Calculated properties

Within r²SCAN, Mg2ZnS3 (magnesium zinc sulfide) [Cc, #9] is found to have a ΔEf of -1.42 eV per atom.

A (010)-oriented surface of MnFeSi2 (manganese iron silicide) [P21, #4] was studied in r²SCAN (remark: on the MnSi side of (010), next to Fe, Mn and Si), where its DFT-r2SCAN energy of side-by-side N2 dissociation products equals -0.43 eV.

Within r²SCAN, Nb2Ge (niobium germanide) [Pnma, #62] is found to have a crystallographic density Dx of 8.36 g/cc, an E_compound − E_competing phases of -16 meV atom⁻¹, an atomisation energy per atom of 6.09 eV per atom and a density of states at the Fermi level of 0.37 per eV per atom.

A (010)-oriented surface of LiTeBr4 [P-1, #2] was studied in r2SCAN+rVV10, where its surface energy equals 0.19 J m-2.

La2NiSb2 (lanthanum nickel antimonide) [P63/mmc, #194] was studied in r²SCAN, where its mean energy for a set of vacant lattice sites equals 2.01 eV.

alpha-NaVO2 was studied in r2SCAN+U, where its average volume per atom equals 10.4 A^3/atom.

Within r²SCAN, MgS (magnesium sulfide) [F-43m, #216] is found to have a donor level depth EC − ED (hydrogenic model) of 111.7 meV, an orbit radius of a donor electron in the hydrogenic model of 10.4 Å and a static dielectric constant for point-charge screening of 6.2.

Within DFT-LDA, a (113)-oriented surface of Ni6InSi (nickel indium silicide) [P4/mmm, #123] (NSP calculation) is found to have a work function Φ of 4.95 eV.

GdVO4 (gadolinium vanadium oxide) [I41/a, #88] was studied in r2SCAN+U, where its site magnetic moment (max.) equals 6.89 μ_B, its saturation magnetisation μ_0M_s equals 0.00 T and its energy of the lowest non-ferromagnetic order relative to the ferromagnetic state equals -1 meV per magnetic atom.

Within HSE, neutral V(O) in Ga4Al2O9 (gallium aluminum oxide) [P-3c1, #165] (under oxygen-rich conditions) is found to have a formation energy of 5.34 eV.

The (101) surface of AgCuHgSnTe4 [I-4] was studied in the study of adsorption in HSE06+D4 (starting from r2SCAN+rVV10's structures) (remark: on one of two sides that nearly tie), where its S adsorption energy (HSE06+D4) equals 0.00 eV and its HSE06-D4 adsorption energy of O relative to that of S equals 1.565 eV.

Mn3Co4Si (manganese cobalt silicide) [I4/mmm, #139] was studied in r²SCAN, where its average volume per atom equals 11.2 A^3/atom.